Computed values

We ran PBEsol on WC-type NbN ((0001)-plane biaxial strain: +0.75%) and found that its lowest zone-centre optic mode frequency (negative when imaginary) is 515.5 1/cm.
When In3Ga2AlSb6 (P3m1) is calculated with PET-OMat-S (machine-learned potential), the lowest zone-centre optic mode frequency (negative when imaginary) is 23.18 1/cm.
When the potassium lanthanum hafnium oxide KLaHf2O6 (Pmm2) is calculated with SevenNet-0 (machine-learned potential), the lowest zone-centre optic mode frequency (negative when imaginary) is 28.89 1/cm.
When ordered Ge0.75Si0.25 (R3m) ((10-10)-plane biaxial strain: -2%) is calculated with Tersoff (force field), the lowest zone-centre optic mode frequency (negative when imaginary) is 116.1 1/cm.